Calculated properties

Q: What does PBE0-D3(BJ) give for gaseous Sb(NEt2)3?
A: The shortest Sb–N bond distance between the central atom and a ligand is 2.017 Å, the longest antimony-nitrogen distance from centre to ligand is 2.041 Å, the IAO partial charge of the central Sb atom is 1.09 e and the Bader partial charge on the Sb centre is 1.61 e.

Task: estimate the PBE0-D3(BJ) result for gaseous Sb(NHMe)3.
Answer: shortest Sb–N bond distance between the central atom and a ligand 2.022 Å, longest antimony-nitrogen distance from centre to ligand 2.032 Å, IAO partial charge of the central Sb atom 1.12 e and Bader partial charge on the Sb centre 1.59 e